Calculations on Rh(acac)(CO)2(a) → Rh(CH3C(O)CHC(CH2)O)(CO)2(a) + H(a) over Rh(111) with 11.4 nm⁻² of preadsorbed Al (1.57 nm² cell, acac: acetylacetonate) with rev-vdW-DF2 (remark: this method missed its lab check on clean surfaces' barriers; the layer has a lower arrangement that the search missed; the surface itself rearranges; the search may have missed a lower arrangement of the layer; further bonds break past the saddle) yield a TS energy vs. gas-phase reactant of -2.87 eV.
With rev-vdW-DF2, we obtain for the reaction Ru(Me-amd)2(CO)2* → Ru(Me-amd)(CO)2* + Me-amd* on Ru(10-15) precovered with 5.9 Si per nm² (1.69 nm² cell, Me-amd: N,N'-dimethylacetamidinate) (remark: this method missed its lab check on clean surfaces' barriers) a TS energy vs. gas-phase reactant of -3.03 eV and a change in apparent activation energy relative to the clean surface, both measured from the gas phase of 2.50 eV.
With rev-vdW-DF2, we obtain for AlH3(N(CH3)3)* → AlH2(N(CH3)3)* + H* on Mo(110) precovered with 10.7 F per nm² (1.12 nm² of surface per periodic cell) (remark: this method missed its lab check on clean surfaces' barriers; the layer has a lower arrangement that the search missed; the layer rearranges into a higher form than its reference, and a lower one may exist) a TS energy vs. gas-phase reactant of -3.26 eV and a change in apparent activation energy relative to the clean surface, both measured from the gas phase of 0.19 eV.
With RPBE//rev-vdW-DF2, we obtain for Si2H6* → SiH3SiH2* + H* on Ir(111) with 2.5 Me-amd per nm² (1.61 nm² cell, Me-amd: N,N'-dimethylacetamidinate) (remark: the saddle is mainly another motion than the bond's breaking; further bonds break past the saddle) a TS energy vs. gas-phase reactant of 1.04 eV.
With r2SCAN+rVV10//rev-vdW-DF2, we obtain for the reaction SiH2I2* → SiHI2* + H* on Si-terminated C54-TiSi2(111) precovered with 4.4 CH3CH(CH3)O per nm² (1.36 nm² cell) (remark: the same calculation in rev-vdW-DF2 missed its lab check on clean surfaces' barriers; the layer has a lower arrangement that the search missed; the surface itself rearranges; counts from the reactant's rearranged layer; the top may be too high, as its layer is in a higher form than the reactant's; the search may have missed a lower arrangement of the layer) a TS energy vs. gas-phase reactant of 1.92 eV.